DFT results

With a dielectric-dependent hybrid + spin-orbit coupling, we obtain for SrHfO3/LaScO3, strained to SrHfO3 (001) a hole barrier from the first layer into the second of -0.478 eV, a theoretical first layer's gap of 6.44 eV and a theoretical second layer's gap of 6.13 eV.